Simulation summary

clean RuAl(110), surface Ru atom (bonded to 6 Al and 4 Ru, and to Cl of the adsorbate; level with the adsorbate-free surface's top heavy atom; one of 3 alike) beside reacted MoOCl4 (split into Cl3MoO (on Al and Ru) and Cl (on Al and Ru)), adsorbed at a surface density of 1.00 × 10¹⁴ per cm² | r2SCAN+rVV10 (remark: other products may be lower) | minimum Ru–Al bond length 2.52 Å | largest bonded Ru–Al distance 2.66 Å | length of the shortest ruthenium–ruthenium bond 2.86 Å | maximum Ru–Ru bond length 3.05 Å | interatomic distance of the Ru-Cl bond (substrate to adsorbate) 2.50 Å